Computed values

Pd8Te (I4/mmm, tetragonal), +2% strain along the [001] axis, no transverse cell relaxation
functional: r²SCAN
lowest optical phonon at the zone centre (negative if imaginary): 47.19 cm⁻¹

WC-type MoC, +1% (10-10) biaxial strain
functional: WC
calculated band gap: 0.00 eV
observed: unstrained MoC (NaCl type, Fm-3m): band gap 0 eV (a metal, no gap)

Ba2SnPbO6 (Fm-3m)
functional: rev-vdW-DF2
elastic Debye temperature: 433.8 K

Ta2CuCS2 (P3m1)
functional: GGA-PBEsol
lowest optical phonon at the zone centre (negative if imaginary): 91.72 cm⁻¹
resistivity from phonons at 300 K (in the basal plane): 29.05 μΩ cm
resistivity from phonons at 300 K (along c): 164.2 μΩ cm
electron-phonon coupling constant λ: 0.495
electrons' mean free path at 300 K: 4.826 nm

HfNi3Zn4 (I4/mmm, tetragonal), cell parameters taken from HfTi3Zn4
functional: HSE
calculated band gap: 0.00 eV

PdNiSn4 (R-3m, rhombohedral)
functional: LDA
remark: doubtful: it includes the strain energy of another functional's geometry
energy of formation: -0.32 eV per atom

In5SnSb3Te (P1, triclinic)
functional: r²SCAN
longest distance from Sb to its first shell of neighbours: 2.853 Å

KNa2Au3SbAs (R3m, rhombohedral)
functional: HSE
energy of formation: -0.47 eV per atom

ordered Ba0.5Ca0.5WO4 (I-4m2, tetragonal)
functional: r²SCAN
remark: doubtful
hole mass (harmonic mean over directions): 2.321 m_e

SrCuGa2Sn (Imm2, orthorhombic)
functional: BLYP
density of states within about 0.2 eV of the Fermi level: 0.398 states/eV per atom

HfPtCuZn (F-43m, cubic)
functional: GAM
energy of formation: -0.42 eV per atom

SiB (R3m)
functional: HISS
calculated band gap: 0.00 eV

VHf2S2Se4 (C2, monoclinic), cell parameters taken from SnHf2S2Se4
functional: BEEF-vdW
calculated band gap: 0.00 eV

Mg3BeS4 (R-3m, rhombohedral)
functional: GGA-PBEsol
remark: doubtful
hole mass (harmonic mean over directions): 0.561 m_e

Ti2RhPdGa2 (P-6m2, hexagonal)
functional: vdW-DF3-opt1
volume: 14.5 Å³ per atom

Pt3Al (Pm-3m, cubic), +0.8% (110) biaxial strain
functional: CHGNet 0.3.0 (machine-learned potential)
remark: without LO-TO splitting
top optical phonon: 219 cm⁻¹